DFT results

crystal; symmetry; system; method; work function Φ [eV]
InTa3; Pm-3n, cubic; (221) surface; r²SCAN; 4.1
MgPt5; Cmmm, orthorhombic; (131) surface; r²SCAN; 5.2
FeIr4; I4/m, tetragonal; (121) surface; r²SCAN; 5.3
cubic AsBaPt; -; (201) surface; r²SCAN; 3.0
La2Rh3Ga; R-3m; (10-11) surface; r²SCAN; 2.8
CrGa4; Im-3m; (310) surface, no spin; r²SCAN; 3.9
IrGe; Pnma; (001) surface; r²SCAN; 4.7
Au3GaPd4; I4/mmm, tetragonal; (116) surface; r²SCAN; 5.0
Ta8W; I4/mmm, tetragonal; (310) surface; r²SCAN+rVV10; 4.1
GaSn3Zr5; P63/mcm, hexagonal; (10-10) surface; r²SCAN; 4.3
AuGaLi2; F-43m, cubic; (110) surface; r²SCAN; 3.8
Sb4V5; I4/m, tetragonal; (110) surface; r²SCAN; 4.6
MgNi3Rh3P4; P-6m2; (11-22) surface, no spin; PBEsol; 4.5
NbSn2; P6222, hexagonal; (10-11) surface; r²SCAN; 4.4
Co2Ge2Ni; Pmma, orthorhombic; (011) surface, no spin; PBEsol; 4.8
Ce3HgO; Pm-3m, cubic; (111) surface; r²SCAN+rVV10; 3.3
Bi2SrZn; I4/mmm, tetragonal; (114) surface; r²SCAN+rVV10; 3.6
AsSSc2; P63/mmc, hexagonal; (10-11) surface; r²SCAN; 4.1
Hf3TiN2; C2/m; (201) surface; r²SCAN; 3.4
ScB4; P4/mbm; (111) surface; r²SCAN+rVV10; 3.8
CaPdSn2; Cmcm; (130) surface; r²SCAN; 3.7
GeNi3Ta2; P63/mmc, hexagonal; (11-20) surface; r²SCAN; 4.6
Ga2MgZr2; P4/mbm, tetragonal; (211) surface; r²SCAN; 4.0
OZr4; R-3, rhombohedral; (2-1-13) surface; PBEsol; 3.7
MoTiZr; Imma, orthorhombic; (211) surface; r²SCAN; 3.6
KPb4Se5; C2/m, monoclinic; (31-2) surface; r²SCAN+rVV10; 4.8
Co2Ga4Mn; R-3m, rhombohedral; (01-15) surface; r²SCAN; 4.6
In3Te4; P-3m1, trigonal; (0001) surface; r²SCAN+rVV10; 4.1
AgBi2Y; P4/nmm, tetragonal; (102) surface; r²SCAN; 4.1
Hf3Si; P42/n, tetragonal; (111) surface; r²SCAN+rVV10; 4.0
Fe2Al13; P-1; (023) surface; r²SCAN; 4.1
Ir2Si2Th; I4/mmm, tetragonal; (105) surface; r²SCAN; 3.7